- Pb2NiPaS5 (space group Cmc2_1, orthorhombic): r²SCAN per-atom electron population of the occupied Pb(6s) states 1.9, band center ε_6s − E_VBM of occupied Pb states -7.69 eV, per-atom electron population of the occupied Pb(6p) states 1.4, per-atom electron population of the occupied Ni(3d) states 8.7, band center ε_3d − E_VBM of occupied Ni states -1.80 eV, per-atom electron population of the occupied Pa(6d) states 2.8
- C7H7BrSe (space group Pna2_1, orthorhombic): r²SCAN+rVV10 closest C–H contact distance 1.08 Å, closest C–C contact distance 1.39 Å, closest C–Br contact distance 1.90 Å, closest C–Se contact distance 1.91 Å